compound, symmetry, system, functional, remark, result
Ca2IrB, R3m, "Ga substituting for B, 1 in 13", DFT (PBEsol), -, electronic density of states near the Fermi level (within about 0.4 eV) 0.573 states/eV per atom
MnCr2GeSe6, "R3, rhombohedral", "neutral point defect V_Se (site 2 of 2), supercell size: 30 atoms", r2SCAN meta-GGA, -, electronic density of states near the Fermi level (within about 0.4 eV) 0.342 states/eV per atom; spin polarisation near the Fermi level 55.76 %; M_tot per cell 30.1 Bohr magnetons; maximum site-projected spin moment 4.141 Bohr magnetons
PdNiIn4, "Fmmm, orthorhombic", "neutral point defect In_i, supercell size: 24 atoms", HISS, -, electronic density of states near the Fermi level (within about 0.4 eV) 0.321 states/eV per atom
Zr3Se4, C2/m, -, DFT (PBEsol), without LO-TO splitting, maximum zone-center phonon frequency (no LO-TO splitting) 257 cm-1
SnHgMg2S3Te, "Imm2, orthorhombic", -, r2SCAN meta-GGA, -, average volume per atom 24 A^3/atom
GdPd2Si2, Fmmm, -, HISS, -, magnetic moment 1.4 μB/atom
FrRbK2Cl4, P2/m, -, PET-MAD-S 1.6 (machine-learned potential), -, E_form -2.2 eV/atom
Co4Ni3Cu3, "P3m1, trigonal", "point defect Al_Co (site 3 of 4), 8.33% Al-doped", DFT (PBEsol), -, a-axis length 2.468 angstrom; lattice constant c 20.36 angstrom; average of the 12 shortest interatomic distances from the doping site 2.467 angstrom; relative change in volume per atom 0.566 %
LaNiZn, "P-62m, hexagonal", -, LAK, doubtful: it includes the strain energy of another functional's geometry, E_form -0.3 eV/atom
Li2B2S5, "Cmcm, orthorhombic", -, r²SCANh, -, calculated widest gap in the density of states around E_F 3.396 eV; calculated energy separation between the highest filled and lowest empty states 3.396 eV
HNiOCl, "R3m, rhombohedral", "(010) slab, 8.1 Å thin film", PBEsol+DMFT, -, largest long-lived d-shell local moment in the paramagnetic state 1.878 Bohr magnetons; largest equal-time local magnetic moment of any d shell 1.911 Bohr magnetons
gamma-vanadium dihydride, "Fm-3m, cubic", -, TPSS, -, electronic density of states near the Fermi level (within about 0.4 eV) 0.536 states/eV per atom